Compound & Symmetry & Functional & Compression modulus [GPa] \\
\hline
MgNb6O16 & Cm & r²SCAN & 174 \\
Tl$_3$Ge$_3$S$_2$ & P$\bar{3}$m1 & r2SCAN+rVV10 & 30 \\
TiMoGeSi$_3$ & P4mm & r²SCAN & 167 \\
HgCdZn & Fmmm & r2SCAN+rVV10 & 61 \\
AgO (silver(II) oxide) & Pm$\bar{3}$n & r²SCAN & 143 \\
CaBi2O6 & P-31m & r2SCAN+rVV10 & 95 \\
KNb$_3$O$_6$F$_3$ & C2 & GGA-PBEsol & 144 \\
Sc6HfZr6TaN16 & R-3m & r²SCAN & 213 \\
Nb$_2$N (diniobium nitride) & Pbcn & r²SCAN & 269 \\
BiTe & P-3m1 & r2SCAN+D4 & 29 \\
Ag$_2$Ga$_2$Te$_3$Se & C2 & r2SCAN+rVV10 & 51 \\
Ca4(O2)F6 & Cmmm & r2SCAN+rVV10 & 93 \\